DFT results

## ordered Rb₀.₂Na₀.₈I(010) in C2/m, 4.6 Å thick film
HSE03 results
electron affinity χ: 1.9 eV

## WGe₂(101) in I4/mmm, 6.1 Å thick film
r2SCAN+SOC results
N(E) within ~0.2 eV of EF: 0.617 states/eV per atom

## Ba₃Sr₂Ca(100) in Cmmm, 6.6 Å thick film
HSE06 results
remark: doubtful: it includes the strain energy of another functional's geometry
surface energy per unit area: 0.3 J m⁻²

## CaMg6Cu6 in P6/mmm, neutral Mg vacancy (14-fold site), 39-atom cell, from the pure elements
MACE-MPA-0 (machine-learned potential) results
defect formation energy: 0.3 eV